When an orthorhombic GdAlO3(100)/cubic BaSnO3(110) heterostructure is calculated with r²SCAN+rVV10 with HSE06 band edges (remark: 4f levels left out), the valence band offset Ev(GdAlO3) − Ev(BaSnO3) is 0.563 eV and the conduction band offset Ec(GdAlO3) − Ec(BaSnO3) is 4.81 eV. When a cubic SiGe(110)/cubic perovskite RbCaF3(110) heterostructure is calculated with r²SCAN+rVV10 with HSE06 band edges, the valence band offset Ev(SiGe) − Ev(RbCaF3) is 6.19 eV and the conduction band offset Ec(SiGe) − Ec(RbCaF3) is -1.52 eV. When Pnma CaZrO3(100) on Fd-3m Si(110), fit 2 is calculated with r²SCAN+rVV10 with HSE06 band edges, the valence band offset Ev(CaZrO3) − Ev(Si) is -3.36 eV and the conduction band offset Ec(CaZrO3) − Ec(Si) is 1.15 eV. When an orthorhombic ThS2(100)/cubic GeTe(100) heterostructure is calculated with r²SCAN+rVV10 with HSE06 band edges, the valence band offset Ev(ThS2) − Ev(GeTe) is -1.83 eV and the conduction band offset Ec(ThS2) − Ec(GeTe) is -0.462 eV. When a trigonal HfS2(0001)/tetragonal MgF2(100) heterostructure is calculated with r²SCAN+rVV10 with HSE06 band edges, the valence band offset Ev(HfS2) − Ev(MgF2) is 4.58 eV and the conduction band offset Ec(HfS2) − Ec(MgF2) is -3.21 eV. When an α-B6O(10-11)/cubic MgSe(100) heterostructure is calculated with r²SCAN+rVV10 with HSE06 band edges, the valence band offset Ev(B6O) − Ev(MgSe) is 0.788 eV and the conduction band offset Ec(B6O) − Ec(MgSe) is 1.05 eV. We ran r²SCAN+rVV10 with HSE06 band edges on a monoclinic Ba3P14(011)/γ-Ca2GeO4(100) heterostructure and found that its valence band offset Ev(Ba3P14) − Ev(Ca2GeO4) is 1.06 eV and its conduction band offset Ec(Ba3P14) − Ec(Ca2GeO4) is -1.96 eV. When P-3m1 BaMg2Sb2(0001) on I4/mcm TlInSe2(100) is calculated with r²SCAN+rVV10 with HSE06 band edges, the valence band offset Ev(BaMg2Sb2) − Ev(TlInSe2) is 1.20 eV and the conduction band offset Ec(BaMg2Sb2) − Ec(TlInSe2) is 1.42 eV. When a cubic K2Se(110)/orthorhombic FeP2(001) heterostructure, coincidence cell 2 is calculated with r²SCAN+rVV10 with HSE06 band edges, the valence band offset Ev(K2Se) − Ev(FeP2) is -1.12 eV and the conduction band offset Ec(K2Se) − Ec(FeP2) is 0.226 eV. When an orthorhombic MoO3(100)/orthorhombic Al2TiO5(010) heterostructure is calculated with r²SCAN+rVV10 with HSE06 band edges, the valence band offset Ev(MoO3) − Ev(Al2TiO5) is -0.533 eV and the conduction band offset Ec(MoO3) − Ec(Al2TiO5) is -2.05 eV. We ran r²SCAN+rVV10 with HSE06 band edges on a hexagonal AlN(10-10)/matlockite-type PbBrF(001) heterostructure and found that its valence band offset Ev(AlN) − Ev(PbBrF) is 0.530 eV and its conduction band offset Ec(AlN) − Ec(PbBrF) is 2.91 eV. When a monoclinic LaTaO4(001)/cubic Si(100) heterostructure, coincidence cell 4 is calculated with r²SCAN+rVV10 with HSE06 band edges, the valence band offset Ev(LaTaO4) − Ev(Si) is -3.58 eV and the conduction band offset Ec(LaTaO4) − Ec(Si) is 0.298 eV. We ran r²SCAN+rVV10 with HSE06 band edges on Pnma CaTiO3(010) on Pna21 CdP2(110), fit 3 and found that its valence band offset Ev(CaTiO3) − Ev(CdP2) is -2.53 eV and its conduction band offset Ec(CaTiO3) − Ec(CdP2) is -0.720 eV. When P4mm PbTiO3(100) on R-3m SnSb2Te4(0001) is calculated with r²SCAN+rVV10 with HSE06 band edges, the valence band offset Ev(PbTiO3) − Ev(SnSb2Te4) is -0.988 eV and the conduction band offset Ec(PbTiO3) − Ec(SnSb2Te4) is 1.65 eV. When P42/nmc ZrO2(001) on P63/mmc MoTe2(0001), fit 2 is calculated with r²SCAN+rVV10 with HSE06 band edges, the valence band offset Ev(ZrO2) − Ev(MoTe2) is -3.69 eV and the conduction band offset Ec(ZrO2) − Ec(MoTe2) is 0.790 eV. We ran r²SCAN+rVV10 with HSE06 band edges on a cubic RbI(100)/α-B6O(01-12) heterostructure and found that its valence band offset Ev(RbI) − Ev(B6O) is -1.80 eV and its conduction band offset Ec(RbI) − Ec(B6O) is 0.000177 eV.